diamond cubic Si (Fd-3m), Bi on Si's site next to Se on Si's site, charge 0, spin 1/2, about C3v symmetry, nucleus: Si with 4 Si at 2.35 to 2.36 Å, 3.85 Å from the atom with the most spin, mean of 3 alike
functional: PBEsol on HSE06 geometries
remark: probably depends on the cell's size
spin-up minus spin-down electron count in the atom's Voronoi cell: 0.010 electrons

ferroelectric orthorhombic hafnium oxide, F–C complex (F_O–C_O), charge +2, spin 1/2, on the O site with 3 Hf at a mean 2.10 Å and the O site with 3 Hf at a mean 2.10 Å, about C1 symmetry, nucleus: Hf with 7 O at 2.04 to 2.21 Å and 1 C at 2.85 Å, 2.85 Å from the atom with the most spin
functional: r2SCAN on HSE06 geometries
remark: the electron may be partly the host's own
spin-up minus spin-down electron count in the atom's Voronoi cell: 0.009 electrons

4H-silicon carbide (P6_3mc), Ti–Si complex (Ti_Si–Si_C), 4H polytype, charge +1, spin 1/2, on the quasi-cubic site of C and the quasi-cubic site of Si, about C3v symmetry, nucleus: Si with 3 Si at 2.19 to 2.20 Å and 1 Ti at 2.49 Å, part of the defect and with the most spin
functional: DD-PBE0 on HSE06 geometries
spin-up minus spin-down electron count in the atom's Voronoi cell: 0.343 electrons

HfZrO4 (Pc), La on Zr's site next to W on Hf's site, polar orthorhombic phase, Hf and Zr in alternate (001) planes, charge -1, spin 1, about C1 symmetry, nucleus: Zr with 7 O at 2.04 to 2.25 Å, 3.43 Å from the atom with the most spin
functional: HSE
spin-up minus spin-down electron count in the atom's Voronoi cell: 0.005 electrons
site-projected net spin of s character (PAW sphere): 0.002 electrons
N_d↑ − N_d↓ in the atom's PAW sphere: 0.003 electrons

rutile tin dioxide, Zn–Ta complex (Zn_Sn–Ta_Sn), charge +1, spin 1, about C1 symmetry, nucleus: Sn with 6 O at 2.02 to 2.19 Å, 4.93 Å from the atom with the most spin
functional: DD-PBE0 on HSE06 geometries
spin-up minus spin-down electron count in the atom's Voronoi cell: -0.007 electrons